formula & system & theory & remark & result \\
\hline
beta-Si3N4 (0001) surface, 6.0 NH2/nm² + 6.0 NH/nm² & reaction N-H* + CoCp2 → N-Co(C5H5)* + CpH (first ligand exchange), 1.50 nm² cell & RPBE//r²SCAN+rVV10 & not checked against measurements; its electronic state is in doubt & energy of reaction between isolated reactants and isolated products 1.66 eV; reaction energy at the most stable site found, from separated reactants to separated products 1.83 eV; product desorption energy -0.87 eV \\
Pca2_1 HfO2(111) ferroelectric capacitor with Pt(111) electrodes under short-circuit boundary conditions & 6 cation planes thick, fcc Pt strained to fit the film, abrupt single-domain model, polarization counted from cubic fluorite & r²SCAN+rVV10 & this method missed its lab check; an electrode reconstructed; includes any change in the interface's bonding & n-type SBH difference between polarization states (away from minus toward the electrode) -0.12 eV; thick-film-scaled ΔΦB for electrons (P away from electrode − P toward electrode) -0.11 eV; effective screening length λ_eff -0.016 Å \\
clean Mo(110) surface & C atom (bonded to 2 H, C and S) of intact adsorbed HexSH, coverage 0.89 per nm² & r²SCAN on r²SCAN+rVV10 geometries & at best metastable, as a reacted form is lower & Bader effective charge of carbon in the ground state -0.12 e; Bader charge on C in the core-hole state, including the charge of the hole -1.07 e; change in adsorbate Bader electron population from the ground state to the core-hole state (overestimates electron transfer) 0.73 \\
Ti(CH3) adsorbed on the silicon-terminated (021) face of the C49 polymorph of TiSi2 (a axis shortest, b axis longest) & - & r²SCAN+rVV10//rev-vdW-DF2 & the same calculation in rev-vdW-DF2 missed its lab check & formation energy, ΔE_form, using solid Ti, CH4 gas and H2 gas as references -0.54 eV \\